Calculated properties

Q: What does r2SCAN meta-GGA give for Fe₄CoRhIr₂ in #166?
A: The formation enthalpy is -0.19 eV/atom.

Q: What does r2SCAN meta-GGA give for D03 V₃Al (element: N)?
A: The average binding energy of interstitial N is 2.08 eV/atom, the volume expansion upon N insertion is 3.6 %, the decomposition energy after filling with nitrogen (negative if stable) is 142 meV/atom, the abs(ΔV) per N atom added is 2.0 Å^3 and the average binding energy of inserted N is 2.08 eV.

Task: estimate the DD-r2SCANH with spin-orbit coupling result for Sr₃Ge₂O₄Te₃ in #160.
Answer: computed energy band gap 2.83 eV

Task: estimate the PBEsol+U+V (U and V by linear response) result for cesium manganese bromide (CsMnBr₃) in #221 (element: Mn).
Answer: PBEsol+U+V band gap 2.63 eV